First-principles data

* orthorhombic In₈P₇As in Pmmm, orthorhombic, neutral native P interstitial, supercell size: 32 atoms, reference: pure elements: PBEsol defect formation energy 0.78 eV
* triclinic Al₄Ga₄P₇As in P1, triclinic, neutral Ga-site vacancy (site 3 of 4), supercell size: 32 atoms, reference: pure elements: SevenNet-0 (machine-learned potential) defect formation energy 2.96 eV
* orthorhombic La₃SbO₇ in Cmcm, orthorhombic, neutral La-site vacancy (7-fold site), supercell size: 44 atoms, reference: pure elements: HSE06 defect formation energy 14.55 eV
* tetragonal Zn₇PdCa₂ in P-4m2, tetragonal, neutral Pd antisite on the Zn site (site 1 of 5), supercell size: 30 atoms, reference: pure elements: AM05 (remark: doubtful: it includes the strain energy of another functional's geometry) defect formation energy -0.72 eV
* monoclinic SnGe₇Se₃Te₅ in Pm, monoclinic, neutral Ge-site vacancy (site 1 of 7), supercell size: 32 atoms, reference: pure elements: r2SCAN defect formation energy 0.01 eV
* tetragonal CuIr₄La₂As₃ in P-4m2, tetragonal, neutral As-site vacancy (4-fold site), supercell size: 40 atoms, reference: pure elements: PBEsol defect formation energy 3.61 eV
* CsNaTlBi in R3m, neutral Tl interstitial, 32-atom cell, from the pure elements: MS0 (remark: doubtful: it includes the strain energy of another functional's geometry) defect formation energy 0.70 eV
* trigonal GaB₂NAs₂ in P3m1, trigonal, neutral B-site vacancy (next to 1 N), supercell size: 54 atoms, reference: pure elements: PET-OMAD-S (machine-learned potential) defect formation energy 2.56 eV
* CaNbSi2O7 in C2, neutral H interstitial, 33-atom cell, from the pure elements: HSE06 (remark: doubtful: it includes the strain energy of another functional's geometry) defect formation energy 0.28 eV
* monoclinic BiLa₄AsSe₂ in P2/m, monoclinic, neutral native La interstitial, supercell size: 32 atoms, reference: pure elements: r2SCAN+SOC (remark: doubtful: it includes the strain energy of another functional's geometry) defect formation energy 3.53 eV
* hexagonal vanadium diboride, neutral B-site vacancy, supercell size: 24 atoms, chemical potential limit: B-rich: PET-OMat-S (machine-learned potential) defect formation energy 1.26 eV
* trigonal InRuLa in P31m, trigonal, neutral Ru-site vacancy (next to 3 In and 6 La), supercell size: 27 atoms, reference: pure elements: PBEsol defect formation energy -0.17 eV
* tetragonal IrRb₄O₄ in I4/m, tetragonal, neutral O-site vacancy, supercell size: 36 atoms, reference: pure elements: r2SCAN+rVV10 (remark: not the ground state; doubtful: it includes the strain energy of another functional's geometry) defect formation energy 4.13 eV
* monoclinic TaSn₂TiSe₈ in C2/m, monoclinic, neutral native Sn interstitial, supercell size: 24 atoms, reference: pure elements: optB88-vdW (remark: doubtful: it includes the strain energy of another functional's geometry) defect formation energy 1.34 eV
* SnGe10Si in P3m1, neutral Si-on-Sn antisite, 48-atom cell, from the pure elements: r2SCAN defect formation energy -0.28 eV
* CoAl5 in I4/mcm, neutral Co interstitial, 24-atom cell, Al-rich: PET-OMat-S (machine-learned potential) defect formation energy 0.99 eV
* tetragonal Ga₃PtBa in I4mm, tetragonal, neutral Ga antisite on the Pt site, supercell size: 25 atoms, reference: pure elements: MS0 (remark: doubtful: it includes the strain energy of another functional's geometry) defect formation energy 0.94 eV
* tetragonal NiRh₂Mg in I-4m2, tetragonal, neutral Mg antisite on the Ni site, supercell size: 32 atoms, reference: pure elements: MACE-MPA-0 (machine-learned potential) defect formation energy -0.33 eV
* tetragonal Ni₃PtSr₂Sb₄ in P-4m2, tetragonal, neutral Pt antisite on the Sb site (site 2 of 3), supercell size: 30 atoms, reference: pure elements: r2SCAN+SOC (remark: doubtful: it includes the strain energy of another functional's geometry) defect formation energy 0.42 eV
* BaYCo4P4 in P4/mmm, neutral Y vacancy, 40-atom cell, from the pure elements: r2SCAN (remark: doubtful: the cells may be in different spin or electronic states, so their differences needn't come from the stated change) defect formation energy 2.88 eV
* tetragonal Ga₂InTi₅ in I4/mcm, tetragonal, neutral Ga-site vacancy, supercell size: 32 atoms, reference: pure elements: LDA (remark: doubtful: it includes the strain energy of another functional's geometry) defect formation energy 2.89 eV
* MgIn2SnO6 in R3, neutral Xe interstitial, 40-atom cell, from the pure elements: r2SCAN defect formation energy 10.36 eV
* tetragonal In₃Pt₁₂Fe in P4/mmm, tetragonal, neutral Pt-site vacancy (site 1 of 5), supercell size: 32 atoms, reference: pure elements: PET-OMat-S (machine-learned potential) defect formation energy 1.46 eV
* hexagonal Al₉Fe₂Ba in P6/mmm, hexagonal, neutral C interstitial, supercell size: 24 atoms, reference: pure elements: PBEsol defect formation energy 2.36 eV
* YbRu2P2 in I4/mmm, neutral Ru-on-Yb antisite, 25-atom cell, from the pure elements: MS-B86bl (remark: doubtful: it includes the strain energy of another functional's geometry) defect formation energy 4.22 eV
* orthorhombic Sc₅Ge₂Te₂ in Cmce, orthorhombic, neutral Te-site vacancy, supercell size: 36 atoms, reference: pure elements: LDA (remark: doubtful: it includes the strain energy of another functional's geometry) defect formation energy 4.39 eV
* rhombohedral BiKSTe in R3m, rhombohedral, neutral Te-site vacancy, supercell size: 28 atoms, reference: pure elements: LDA (remark: doubtful: it includes the strain energy of another functional's geometry) defect formation energy 1.91 eV
* ScAgSn2Se4 in P2/m, neutral Sn vacancy (site 1 of 2), 32-atom cell, from the pure elements: SevenNet-0 (machine-learned potential) defect formation energy 0.08 eV
* rhombohedral SnHfMg₂O₆ in R3, rhombohedral, neutral Mg-site vacancy (site 2 of 2), supercell size: 40 atoms, reference: pure elements: HSE06 defect formation energy 9.64 eV
* tetragonal Ag₂SrSi₂ in I4/mmm, tetragonal, neutral Sr-site vacancy, supercell size: 25 atoms, reference: pure elements: r2SCAN defect formation energy 4.05 eV
* monoclinic Ni₂VTe₃ in P2₁/m, monoclinic, neutral Te antisite on the Ni site (8-fold site), supercell size: 24 atoms, reference: pure elements: r2SCAN+D3(BJ) (remark: doubtful: it includes the strain energy of another functional's geometry) defect formation energy 2.23 eV
* Zn₂CdSe₃, neutral Zn-site vacancy in a sheet, supercell size: 36 atoms, reference: pure elements: r2SCAN defect formation energy 2.70 eV